First-principles data

Calculations on SrCo2(PO4)2 [P-1] (at 300 K) with r2SCAN+U yield a median free path (heat carriers) of 31 nm, a median speed (heat carriers) of 2.6 km/s and a median lifetime (heat carriers) of 8.7 ps.
With r²SCAN, we obtain for B20 FeGe [P213] (T/K = 300) a median free path (heat carriers) of 26 nm, a median speed (heat carriers) of 2.7 km/s and a median lifetime (heat carriers) of 7.6 ps.
Calculations on SrFe2O4 [P21/m] (at 300 K) with r2SCAN+U yield a median free path (heat carriers) of 46 nm, a median speed (heat carriers) of 3.3 km/s and a median lifetime (heat carriers) of 12 ps.
Calculations on Hf2ZrPt4Sb4 [I-42m] (at 600 K) with r²SCAN yield a median free path (heat carriers) of 47 nm, a median speed (heat carriers) of 2.0 km/s and a median lifetime (heat carriers) of 18 ps.
Calculations on trigonal Cu2AlCrO4 [P-3m1] (T/K = 600) with r2SCAN+U yield a median free path (heat carriers) of 31 nm, a median speed (heat carriers) of 4.2 km/s and a median lifetime (heat carriers) of 6.8 ps.
With r2SCAN+U, we obtain for tetragonal Mg30ZnFeO32 [P4/mmm] (T/K = 600) a median free path (heat carriers) of 94 nm, a median speed (heat carriers) of 5.9 km/s and a median lifetime (heat carriers) of 17 ps.
Calculations on NiAs-type AlP (T/K = 600) with r²SCAN yield a median free path (heat carriers) of 3.7 nm, a median speed (heat carriers) of 4.1 km/s and a median lifetime (heat carriers) of 0.87 ps.
With r²SCAN, we obtain for orthorhombic AgB3O5 [Pna21] (T/K = 300) a median free path (heat carriers) of 2.8 nm, a median speed (heat carriers) of 1.9 km/s and a median lifetime (heat carriers) of 1.5 ps.